DFT results

hafnium tin oxide HfSnO4 (Cmmm), nitrogen-for-oxygen substitution, Wyckoff position 4i (0, 0.31, 0), at the chemical potential limit that most favours the defect; r²SCAN with HSE06 band edges (remark: further charges may be stable); defect formation energy ΔH_D,q (q = 0, E_F = E_V) 2.84 eV; defect formation energy ΔH_D,q (q = -1, E_F = E_V) 5.19 eV